## amorphous In-Zn oxide (In:Zn = 1:1), O atom (bonded to 2 In and 2 Zn; 3.94 Å from the defect) at an O vacancy (charge 0; the missing O was bonded to 3 In and 1 Zn; nearest metals Zn at 1.6 Å, In at 2.0 Å, In at 2.0 Å, In at 2.9 Å and In at 3.1 Å)
HSE06 on r2SCAN geometries results
remark: such values missed their lab check; a learned potential made the glass
C_Q (e²qQ/h) of ¹⁷O: 3.02 MHz

## amorphous In-Ga-Zn oxide (In:Ga:Zn = 3:1:2), O atom (bonded to 2 In and 2 Zn; 3.40 Å from the defect) at interstitial H (charge +1; as a hydroxyl; nearest metals Zn at 2.4 Å, Zn at 2.5 Å, Zn at 2.7 Å, Zn at 2.8 Å and Ga at 3.1 Å)
r2SCAN results
remark: such values missed their lab check; a learned potential made the glass
C_Q (e²qQ/h) of ¹⁷O: 1.38 MHz
EFG asymmetry parameter η: 0.85

## amorphous In-Ga oxide (In:Ga = 1:5), O atom (bonded to 1 In and 2 Ga; 3.91 Å from the defect) at an O vacancy (charge +2; the missing O was bonded to 3 Ga; nearest metals Ga at 2.1 Å, Ga at 2.3 Å, Ga at 2.7 Å, Ga at 2.7 Å and Ga at 3.8 Å)
LAK on r2SCAN geometries results
remark: such values missed their lab check; a learned potential made the glass
C_Q (e²qQ/h) of ¹⁷O: 5.16 MHz

## non-crystalline In-Ga oxide of metal composition In:Ga = 1:1, O atom (bonded to 1 In and 2 Ga; 2.64 Å from the defect) at an O vacancy with one H 2.1 Å away (charge -1; as H on metal; the missing O was bonded to 3 Ga; the metals nearest to the vacant site are Ga at 1.7 Å, In at 1.7 Å, Ga at 2.7 Å, Ga at 3.3 Å and Ga at 3.4 Å)
LAK on r2SCAN geometries results
remark: such values missed their lab check; a learned potential made the glass; metals trap two of the electrons, and in HSE06 such forms are almost never as stable as charge +1; includes a lasting rearrangement of the glass
C_Q (e²qQ/h) of ¹⁷O: 4.35 MHz

## amorphous In-Ga-Zn oxide (In:Ga:Zn = 3:2:1), O atom (bonded to 2 In and 1 Ga; 3.13 Å from the defect) at interstitial H (charge -1; as H on metal; nearest metals In at 1.8 Å, Ga at 2.4 Å, Ga at 2.9 Å, In at 2.9 Å and Zn at 3.0 Å)
r2SCAN results
remark: such values missed their lab check; a learned potential made the glass; usually not the lowest form at this charge
C_Q (e²qQ/h) of ¹⁷O: 5.48 MHz
EFG asymmetry parameter η: 0.27

## amorphous In-Ga-Zn oxide (In:Ga:Zn = 5:1:6), O atom (bonded to 3 In and 1 Zn; 3.12 Å from the defect) at an O vacancy holding two H (charge +2; as one H on metal and a hydroxyl; the missing O was bonded to 4 Zn; nearest metals Zn at 1.9 Å, Zn at 1.9 Å, Zn at 2.0 Å, Zn at 2.0 Å and Ga at 3.6 Å)
r2SCAN results
remark: such values missed their lab check; a learned potential made the glass; the sign means little, as η is near 1
C_Q (e²qQ/h) of ¹⁷O: 1.99 MHz
EFG asymmetry parameter η: 0.96

## non-crystalline Ga-Zn oxide of metal composition Ga:Zn = 1:2, O atom (bonded to 4 Zn; 3.12 Å from the defect) at an O vacancy holding one H (charge -1; as H on metal; the missing O was bonded to 4 Zn; nearest metals Zn at 1.8 Å, Zn at 1.8 Å, Zn at 2.0 Å, Zn at 2.2 Å and Ga at 3.1 Å)
r2SCAN results
remark: such values missed their lab check; a learned potential made the glass; it may ionize in a larger cell; metals trap two of the electrons, and in HSE06 such forms are almost never as stable as charge +1
C_Q (e²qQ/h) of ¹⁷O: 1.87 MHz
EFG asymmetry parameter η: 0.22

## amorphous multicomponent oxide with In, Ga and Zn cations in a mole ratio of 2:1:2, O atom (bonded to 2 In, 1 Ga and 1 Zn; to 2 In and 1 Ga without the defect; 3.68 Å from the defect) at interstitial H (charge -1; as a hydroxyl; nearest metals Ga at 2.3 Å, Zn at 2.4 Å, In at 2.9 Å, Zn at 3.1 Å and In at 3.3 Å)
HSE06 on r2SCAN geometries results
remark: such values missed their lab check; a learned potential made the glass; the structure isn't a minimum in HSE06; metals trap two of the electrons, and in HSE06 such forms are almost never as stable as charge +1; includes a lasting rearrangement of the glass
C_Q (e²qQ/h) of ¹⁷O: 3.45 MHz

## amorphous In-Ga-Zn oxide (In:Ga:Zn = 1:4:1), O atom (bonded to 2 In and 1 Ga; 2.29 Å from the defect) at interstitial H (charge -1; as a hydroxyl; nearest metals Ga at 2.5 Å, Ga at 2.7 Å, In at 2.7 Å, In at 2.7 Å and Zn at 2.8 Å)
LAK on r2SCAN geometries results
remark: such values missed their lab check; a learned potential made the glass; metals trap two of the electrons, and in HSE06 such forms are almost never as stable as charge +1; includes a lasting rearrangement of the glass
C_Q (e²qQ/h) of ¹⁷O: 5.31 MHz

## amorphous In-Ga-Zn oxide (In:Ga:Zn = 1:2:1), O atom (bonded to 2 Ga and 1 Zn; 2.73 Å from the defect) at an O vacancy holding one H (charge -1; as H on metal; the missing O was bonded to 2 In, 1 Ga and 1 Zn; nearest metals Zn at 1.9 Å, In at 2.3 Å, In at 2.3 Å, Ga at 2.5 Å and In at 3.4 Å)
LAK on r2SCAN geometries results
remark: such values missed their lab check; a learned potential made the glass; it may ionize in a larger cell; metals trap two of the electrons, and in HSE06 such forms are almost never as stable as charge +1
C_Q (e²qQ/h) of ¹⁷O: 3.93 MHz

## non-crystalline In-Ga oxide of metal composition In:Ga = 1:2, O atom (bonded to 2 In and 1 Ga; 2.97 Å from the defect) at an O vacancy with one H 2.7 Å away (charge -1; as H on metal; the missing O was bonded to 1 In and 2 Ga; the metals nearest to the vacant site are Ga at 0.8 Å, In at 2.3 Å, Ga at 2.8 Å, Ga at 3.2 Å and Ga at 3.5 Å)
HSE06 on r2SCAN geometries results
remark: such values missed their lab check; a learned potential made the glass; metals trap two of the electrons, and in HSE06 such forms are almost never as stable as charge +1; the sign means little, as η is near 1
C_Q (e²qQ/h) of ¹⁷O: 4.91 MHz

## amorphous In-Ga-Zn oxide (In:Ga:Zn = 3:1:1), O atom (bonded to 3 In and 1 Zn; 2.90 Å from the defect) at an O vacancy with one H 4.0 Å away (charge -1; as H on metal; the missing O was bonded to 2 In and 2 Zn; the metals nearest to the vacant site are Ga at 1.6 Å, In at 1.6 Å, Zn at 2.1 Å, Ga at 3.2 Å and Zn at 3.4 Å)
HSE06 on r2SCAN geometries results
remark: such values missed their lab check; a learned potential made the glass; it may ionize in a larger cell; metals trap two of the electrons, and in HSE06 such forms are almost never as stable as charge +1
C_Q (e²qQ/h) of ¹⁷O: -2.52 MHz

## non-crystalline In-Zn oxide of metal composition In:Zn = 1:2, O atom (bonded to 3 In and 1 Zn; to 3 In and 2 Zn without the defect; 2.13 Å from the defect) at interstitial H (charge -1; as a hydroxyl; nearest metals Zn at 2.4 Å, In at 2.5 Å, Zn at 2.6 Å, In at 2.7 Å and Zn at 2.7 Å)
HSE06 on r2SCAN geometries results
remark: such values missed their lab check; a learned potential made the glass; it may ionize in a larger cell; metals trap two of the electrons, and in HSE06 such forms are almost never as stable as charge +1; the sign means little, as η is near 1
C_Q (e²qQ/h) of ¹⁷O: 2.04 MHz

## amorphous In-Zn oxide (In:Zn = 5:1), O atom (bonded to 3 In; 3.37 Å from the defect) at an O vacancy (charge +2; the missing O was bonded to 3 In; nearest metals In at 2.3 Å, In at 2.5 Å, In at 2.8 Å, In at 3.2 Å and In at 3.2 Å)
LAK on r2SCAN geometries results
remark: such values missed their lab check; a learned potential made the glass
C_Q (e²qQ/h) of ¹⁷O: 4.39 MHz

## non-crystalline Ga-Zn oxide of metal composition Ga:Zn = 1:5, O atom (bonded to 1 Ga and 3 Zn at 1.86 to 2.10 Å), defect-free, quenched sample 6
LAK on r2SCAN geometries results
remark: such values missed their lab check; a learned potential made the glass; the sign means little, as η is near 1
C_Q (e²qQ/h) of ¹⁷O: -2.74 MHz

## amorphous In-Ga oxide (In:Ga = 2:1), O atom (bonded to 3 In; 3.30 Å from the defect) at an O vacancy (charge 0; the missing O was bonded to 1 In and 2 Ga; nearest metals Ga at 1.7 Å, Ga at 2.0 Å, In at 2.4 Å, In at 2.9 Å and Ga at 3.7 Å)
r2SCAN results
remark: such values missed their lab check; a learned potential made the glass; it may ionize in a larger cell
C_Q (e²qQ/h) of ¹⁷O: 4.99 MHz
EFG asymmetry parameter η: 0.80